First-principles data

Task: estimate the r2SCAN meta-GGA result for TaNbAs2O10 (space group Amm2) (remark: doubtful).
Answer: mean electron mass 1.97 electron masses